First-principles data

## reactant-side complex (gas-phase ligand exchange, WH$_3$(O)F + BH$_3$ → WH$_4$(O) + BH$_2$F), 2S+1 = 1
ωB97X-V results
distance between the B and F atoms that become bonded in the reaction: 3.19 Å
B–F Mayer BO (bond made in the reaction): 0.00

## reactant-side complex (gas-phase ligand exchange, WHF$_5$ + BH$_3$ → WH$_2$F$_4$ + BH$_2$F), 2S+1 = 1
ωB97X-D3(BJ) results
distance between the B and F atoms that become bonded in the reaction: 2.82 Å
B–F Mayer BO (bond made in the reaction): 0.00

## reactant-side complex (gas-phase ligand exchange, GaHF$_2$ + BH$_3$ → GaH$_2$F + BH$_2$F), 2S+1 = 1
ωB97X-D3(BJ) results
distance between the B and F atoms that become bonded in the reaction: 3.37 Å
B–F Mayer BO (bond made in the reaction): 0.00